{"formula": "amorphous In-Zn oxide (In:Zn = 5:1)", "case": "In atom (neighbours O at 2.15, 2.17, 2.21, 2.25 and 2.30 Å; H at 1.88 Å; nearest metal In at 3.07 Å; 1.88 Å from the defect) at an O vacancy holding one H (charge +1; as H on metal; the missing O was bonded to 3 In; nearest metals In at 1.9 Å, In at 2.0 Å, In at 2.1 Å, Zn at 3.5 Å and In at 3.5 Å)", "xc": "r2SCAN ΔSCF", "remark": "not checked against measurements; a learned potential made the glass; without the cell's charged background, about 0.2 eV higher per unit of positive charge", "ΔBE(In 3d) relative to the In mean in the defect-free film [eV]": 0.18}
{"formula": "magnesium oxide", "sg": "Fm-3m, no. 225", "case": "B–F complex (B_Mg–F_O), charge +1, spin 1/2, about Cs symmetry, nucleus: O with 1 B at 1.51 Å and 5 Mg at 2.09 to 2.46 Å, 1.51 Å from the atom with the most spin", "xc": "r2SCAN on HSE06 geometries", "eQV_zz/h at the ¹⁷O nucleus [MHz]": -4.32, "net spin within the atom's Voronoi cell [electrons]": 0.035}
{"formula": "Zr-site Pt in amorphous ZrB2", "case": "avg. over sites", "xc": "DFT-r2SCAN", "remark": "not checked against measurements; a learned potential made the glass; some hops differ from the host atom's; some hops end in hardly any well; sites were chosen for an easy hop of the host's atom", "vacancy-assisted diffusion activation energy measured from the Zr self-diffusion value (difference of migration barriers, less the binding to the vacancy) [eV]": -0.55}
{"formula": "aqueous [TiF(OH)3(H2O)2]⁻", "case": "distorted octahedral, doublet", "xc": "ωB97M-V/SMD//B3LYP-D4 with no outer waters", "intrinsic atomic orbital partial charge on titanium [e]": 1.33, "IAO atomic charge of the fluorine ligand [e]": -0.67, "average net charge per water ligand from IAO population analysis [e]": 0.10, "mean IAO partial charge on the OH ligands [e]": -0.62, "net atomic charge of the most positive H from IAO population analysis [e]": 0.422, "spin population ρs(Ti)": 0.97}
{"formula": "a-InZnO (In:Zn = 2:1)", "case": "In atom (bonded to 6 O; 3.37 Å from the defect) at interstitial H (charge -1; as H on metal; nearest metals In at 1.8 Å, In at 2.0 Å, Zn at 2.9 Å, Zn at 3.1 Å and In at 3.4 Å)", "xc": "DFT-r2SCAN", "remark": "such values missed their lab check, which had only other elements; a learned potential made the glass; usually not the lowest form at this charge", "¹¹⁵In nuclear quadrupole coupling constant (C_Q) [MHz]": 95, "EFG asymmetry parameter η": 0.39}
{"formula": "clean C54 TiSi2(001) surface", "case": "reacted SiI4 (split into Si (on Si and Ti) and 4 × I (on Ti)), adsorption density 0.64 nm⁻²", "xc": "r2SCAN on r2SCAN+rVV10 geometries", "remark": "the thin slab distorts; the surface is metastable, as it has a lower form; other products may be lower", "Φ (with adsorbate) [eV]": 4.98}
{"formula": "ZrN", "sg": "Fm-3m", "case": "under a constant hydrostatic pressure of 8 GPa, in tension along [111], other stresses relaxed, stress and strain counted from the hydrostatic state", "xc": "DFT-r2SCAN", "volume strain εV in tension at ε = 1% [%]": 0.4, "volume strain εV in tension at ε = 2.5% [%]": 1.0, "volume strain εV in tension at ε = 5% [%]": 2.1, "volume strain εV in tension at ε = 7.5% [%]": 3.1, "volume strain εV in tension at ε = 10% [%]": 4.4, "volume strain εV in tension at ε = 12.5% [%]": 5.7}
{"formula": "aqueous [TeOF4]²⁻ ion", "case": "square-pyramidal, spin multiplicity 1", "xc": "B3LYP-D4/C-PCM with no outer waters", "highest harmonic vibrational frequency [cm-1]": 759}